First-principles data

## NbAl3 (I4/mmm), He interstitial defect, lowest-energy site, He coordinated by 5 Al
r2SCAN meta-GGA results
shortest He-Al distance: 1.75 Å
distance of He from the nearest ideal Al site: 1.29 Å

## amorphous In-Ga-Zn oxide (In:Ga:Zn = 4:1:1), Zn atom (bonded to 4 O at 1.85 to 2.03 Å), defect-free, quenched sample 7
HSE06 on r2SCAN geometries results
remark: such values missed their lab check; a learned potential made the glass
quadrupole coupling C_Q of ⁶⁷Zn: -28.3 MHz

## HCl-induced rupture of the Zn–O bond of Zn(OH)(H2O)2–OGa(OH)2(H2O) in aqueous medium (cluster representing an oxide of In, Ga, Zn or Sn, like IGZO or ITO), pathway with the new ligand coordinating to the metal first, 3 additional explicit waters, preformed etchant complex at 1 mol/L
B3LYP-D4/C-PCM results
remark: this method missed its lab check; the metal has fewer neighbors than in many solids, so may react far more easily than its film; the metal may hold too few waters; ωB97M-V's barriers on metals are below measured ones; forms with a further bridge, which can be much lower, were left out
Gibbs energy rise at 25 °C (between the two points that set ωB97M-V's barrier): 17.1 kJ/mol

## VSi2 (P6222), C40 phase, under uniaxial tensile stress along [10-10]
DFT (PBEsol) results
remark: the same calculation in r2SCAN missed its lab check
ideal tensile strength (first peak of the true stress): 26.7 GPa

## bare (111)-oriented rhodium surface, ordered monolayer of the phosphonic acid C10H6F17O3P (R-PO(OH)2 → RPO3* + H2, R = 1H,1H,2H,2H-perfluorodecyl), Γ = 2.68 molecules nm⁻², 1/cell
rev-vdW-DF2 results
remark: not checked against measurements
reaction energy per molecule (from the uncoated surface and the gas, negative if favourable): -1.47 eV
reaction energy per area (from the uncoated surface and the gas, negative if favourable): -3.9 eV/nm²
work function of the uncoated surface: 5.45 eV

## Co2Si (Pnma), randomly placed Si atoms on Co sites, 6.2 per 100 lattice sites, or 9% of the Co sites, begun with parallel moments, atoms at rest, averaged over directions, two spin channels in parallel
r2SCAN + Kubo-Greenwood on PBEsol geometries results
remark: may be somewhat high, as the method gives the perfect crystal a resistivity too; spin mixing could raise it; the host has few or slow carriers, so it may be off severalfold; any ferromagnetism of this host is weak, and may not be real; this functional tends to overestimate metals' moments
residual resistivity: 173 μΩ cm
residual resistivity per defect concentration: 28 μΩ cm per % of sites

## alpha-quartz SiO2(0001) carrying 9.7 geminal silanols per square nanometre, band of the antisymmetric Si-O stretch of O bonded to two Si (one mode per cell) at the reacting site after the step O-H* + SiMe3(NMe2) → O-SiMe3* + HNMe2, slab model with a cell area of 1.4 nm²
r2SCAN+rVV10 results
remark: not checked against measurements; the product may have lower forms
infrared intensity (per cell, field normal to the surface): 220 km/mol

## Zr(NMe2)4 adsorbed on amorphous HfO2 with 6.7 F per nm², molecular adsorption, coverage 0.84 nm⁻²
r2SCAN+rVV10 results
remark: one small patch, and a learned potential made the glass; the surface is metastable, as it has a lower form
shortest bond from adsorbate N to surface Hf: 2.39 Å
shortest bond from adsorbate Zr to surface F: 2.27 Å
largest change in Zr-N bond length on adsorption: 0.148 Å
largest change in C-N bond length on adsorption: 0.035 Å
largest change in C-H bond length on adsorption: -0.013 Å

## •N≡Ga3 dangling bond with an added H, near the interface of Si3N4 on polar-face GaN, d = 1.1 Å into GaN, interface 2: N-polar GaN(000-1)/Si3N4
r2SCAN meta-GGA results
remark: one site in one model; this method missed its lab check
N-H bond length (charge state 0): 1.022 Å
harmonic N-H stretch wavenumber (charge state 0): 3417 cm-1
anharmonic N-H stretch wavenumber (charge state 0): 3265 cm-1
harmonic N-D stretch wavenumber (charge state 0): 2496 cm-1
anharmonic N-D stretch wavenumber (charge state 0): 2415 cm-1

## amorphous InGaZnO4 with 6.9 OH per nm², band of the O-H stretch of hydrogen-bonded OH bonded to Ga and In (one mode per cell) at the reacting site before the step O-H* + O-AlMe2* → (O)2AlMe* + CH4 (earlier: AlMe3 monomer binds at O-H and loses Me as CH4), 1.2 nm² cell
r2SCAN+rVV10 results
remark: one small patch, and a learned potential made the glass; noisy force constants
Cartesian force constant between the bond's two atoms (along the bond): 41.6 eV/Å²

## wurtzite GaN, Pd atom occupying a Ga lattice site, charge 0, spin 3/2, about C3v symmetry, nucleus: Ga with 4 N at 1.94 to 1.95 Å, 3.21 Å from the atom with the most spin, mean of 3 alike
DD-PBE0 on HSE06 geometries results
quadrupole coupling eQVzz/h of ⁶⁹Ga: 4.01 MHz
net spin on the atom (in its Voronoi cell): 0.005 electrons

## a-Si2N2O (1.7 NH2 nm⁻², 3.4 OH nm⁻², 3.4 NH nm⁻²), etch step (*NH)(*O)SiF2 + HF(g) + HF(g) → (*NH)SiF3 + *OH + HF(g) (HF breaking the Si-O back bond, with a second HF as the proton's relay; once the site has reacted with 1 HF), the Si whose 1.62 Å bond is severed, initially bonded to F (1.58, 1.60 Å), O (1.62 Å) and N (1.68 Å), simulation cell of 1.18 nm²
r2SCAN+rVV10 results
remark: one patch of a glass that a learned potential made; one site of one small amorphous model; the saddle covers only a later part of the step; the surface is metastable, as it has a lower form
zero-point correction to the transition-state energy (relative to the separated reactants): 0.10 eV

## hydroxylated anatase TiO2(001), with 4.7 terminal OH per nm², surface O atom (bonded to 2 Ti, and to O of the adsorbate; 2.0 Å below the adsorbate-free surface's top heavy atom) beside adsorbed atomic O, coverage 0.78 per nm²
r2SCAN ΔSCF on r2SCAN+rVV10 geometries results
remark: the real surface's full reconstruction is left out; a bond of the surface opens; less sure, as electrons probably drifted into a level that the hole pulls down
core-level O 1s binding energy (from the vacuum level of the adsorbate-free surface, calibrated to one measured line): 537.81 eV
core-level O 1s binding-energy shift (relative to the substrate's own line): 2.15 eV
final-state (screening) part of the O 1s shift (relative to the substrate's own line): 0.41 eV

## initially bare Si(111), with adatoms and rest atoms (2×2), after adsorbing 5.2 F per nm², removal of one surface atom as SiF4(g), 1.53 nm² cell
HSE06//r2SCAN+rVV10 results
remark: not checked against measurements; a rebuilt layer, which a real surface needn't reach; an upper bound
removal energy (at the easiest site found, with any ligands taken from the surface): 2.27 eV

## elementary step HCHO(ad) → HCO(ad) + H(ad) on acac-modified Mo(110) (ligand density 2.3 nm⁻²), 1.75 nm² cell, acac: acetylacetonate
RPBE//rev-vdW-DF2 results
remark: not checked against measurements; the layer rearranges into a higher form than its reference, and a lower one may exist; the layer has a lower arrangement that the search missed
reaction energy (each species adsorbed separately): -0.50 eV

## aluminum-doped cubic ZnS (space group F-43m), 1.56% Zn-site substitution, 4.0×10²⁰ cm⁻³, without spin-orbit coupling, periodic arrangement of neutral dopant atoms, undoped bulk r2SCAN cell dimensions
TASK on r2SCAN geometries results
remark: not checked against measurements
shift of the valence band edge on doping (aligned at the host's cores): -0.025 eV
spectral weight kept by the valence band edge: 96 %
share of the valence band edge on Al: 0.0 %
shift of the conduction band edge on doping (aligned at the host's cores): -0.055 eV
spectral weight kept by the conduction band edge: 99 %
share of the conduction band edge on Al: 0.7 %

## the reaction Ru(C2H5)Cp(CO)2* → RuCp(CO)2* + C2H5* on Ru(10-15) precovered with 11.8 H per nm², 1.69 nm² cell
RPBE//rev-vdW-DF2 results
remark: the reactant is unbound in this method, so this means little
activation barrier from the adsorbed reactant: 0.50 eV

## one Br atom on a free-standing trigonal prismatic (1H) MoS2 monolayer with one top-plane S atom removed
rev-vdW-DF2 on r2SCAN+rVV10 geometries results
remark: r2SCAN+rVV10 missed the one such barrier measured; bonds of the sheet break open; partly strain, at r2SCAN+rVV10's lattice constant
energy relative to the free atom (at the transition state for passing through): 5.10 eV
energy relative to ½ Br2 (at the transition state for passing through): 6.34 eV
energy relative to an adatom on the pristine sheet (at the transition state for passing through): 5.93 eV

## a shorted capacitor of polar (Pca21) Hf0.5Zr0.5O2 (001) between ZrN(001) electrodes, 8 cation planes thick, ordered alloy, rock-salt ZrN strained to fit the film, abrupt single-domain model, polarization counted from cubic fluorite
r2SCAN+rVV10 results
remark: not checked against measurements
out-of-plane polarization in the film's middle as a share of the bulk's: 99 %

## Ga_Sn in free-standing puckered monolayer SnSe
r2SCAN+rVV10 with spin–orbit coupling results
remark: one charge is never the lowest in HSE06 (negative U); such values missed their lab check
transition level above valence band (+1/0): 0.62 eV
transition level below conduction band (+1/0): 0.68 eV
transition level relative to the vacuum level (+1/0): -4.03 eV
transition level above valence band (0/-1): 0.60 eV
transition level below conduction band (0/-1): 0.70 eV
transition level relative to the vacuum level (0/-1): -4.04 eV

## Ta4N5 (I4/m), Pt atom occupying a N lattice site, most favorable crystallographically distinct site, rich conditions limited only by the pure elements or spontaneous vacancies, no other intermetallics or compounds included
optB86b-vdW on r2SCAN geometries results
remark: not checked against measurements
solution energy (Ta-rich, Pt from bulk Pt): 1.60 eV
solution energy (N-rich, Pt from bulk Pt): 3.64 eV

## a Si dangling bond (backed by two N and one O) with added NH2 near the interface of Si4O5N2 on Si(001), 4.1 Å into the amorphous Si4O5N2 from interface 1
r2SCAN meta-GGA results
remark: one site in one model; the site was built around H, so may be tight; a lower structure may be missing; the passivant also bonds to other atoms; not checked against measurements
passivation reaction energy (negative if exothermic) exchanging atoms with N2 molecules and H2 molecules (Fermi level at mid-gap of Si): -1.29 eV
passivation reaction energy (negative if exothermic) from NH3, releasing 1/2 H2 (Fermi level at mid-gap of Si): -0.30 eV

## gas-phase dissociative ionization e⁻ + HfCl(NMe2)2 → HfCl(NMe2) + NMe2⁺ (rearranged) + 2 e⁻
PBE0-D3(BJ)//ωB97X-D3(BJ) results
remark: not checked against measurements; the spin-orbit correction may lower a closed shell slightly too much
thermochemical threshold energy at 0 K: 9.85 eV

## t-Hf0.5Zr0.5O2 (112) slab in vacuum (P42/nmc, 8 cation layers), 1 O replaced (2 F for each) per 37 Å² surface cell per side, layer-by-layer Hf/Zr ordering, indices of the 3.6 × 3.6 × 5.2 Å bulk cell
r2SCAN+rVV10 results
remark: not checked against measurements; it may have no barrier to the lower form; only metastable
surface stress along the cell's 5.06 Å edge (positive if tensile): -1.80 N/m
surface stress perpendicular to the cell's 5.06 Å edge (positive if tensile): 3.28 N/m
magnitude of the shear surface stress along the cell's 5.06 Å edge: 0.89 N/m